Computed values

compound  symmetry  method  remark  magnetic moment per atom [μ_B/atom]
monoclinic TlSr2MoReTcO12  C2/c  r2SCAN meta-GGA  the magnetic order is undecided  0.06
orthorhombic MnSbO4  Cmmm  r2SCAN+U  -  0.00
orthorhombic Ag2CdGeS4  Pmn21  r2SCAN meta-GGA  -  0.00
tetragonal NdNiBN  P4/nmm  r2SCAN+rVV10  4f moments left out  0.00
tetragonal Cu11Hg4Ge5Te20  I-42m  r2SCAN meta-GGA  -  0.00
monoclinic CaY6ThC10  Pm  r2SCAN meta-GGA  -  0.00
hexagonal Zr3Os3SiP2  P-62m  r2SCAN meta-GGA  -  0.00
hexagonal GaAlTe2  P-6m2  optB86b-vdW  -  0.00
monoclinic LiH2AsO4  C2/m  r2SCAN+D4  -  0.00
Li5Ag15Po3  P-3  r2SCAN meta-GGA  -  0.00
hexagonal LuAl23B48  P6/mmm  r2SCAN meta-GGA  -  0.00
rhombohedral Eu2Pd6Si  R-3m  r2SCAN meta-GGA  the magnetic order is undecided  1.51
monoclinic IrBi2  P21/c  r2SCAN meta-GGA  -  0.00
KMg4P3  Cmcm  r2SCAN meta-GGA  -  0.00
rhombohedral Sc2Ge3O9  R-3c  HSE06 hybrid DFT  -  0.00
MgNiIr4Zn2  Pmn21  r2SCAN meta-GGA  -  0.00
trigonal In2GeTeSe  P3m1  r2SCAN+rVV10  -  0.00
cubic Pb2Y2O7  Fd-3m  r2SCAN meta-GGA  -  0.00
KNaBa2B12Se2  C2221  r2SCAN meta-GGA  -  0.00
monoclinic Mg10Hg2B18O39  Cm  r2SCAN meta-GGA  -  0.00
hexagonal Zr5MnSi3  P-62m  r2SCAN meta-GGA  -  0.00
triclinic Hf3MoO9  P-1  r2SCAN meta-GGA  -  0.00
tetragonal Sr6MgFe2WO14  P4/n  r2SCAN+U  the magnetic order is undecided  0.33
tetragonal CsTi4Ru10Al4Sb2  I4/mmm  r2SCAN meta-GGA  -  0.00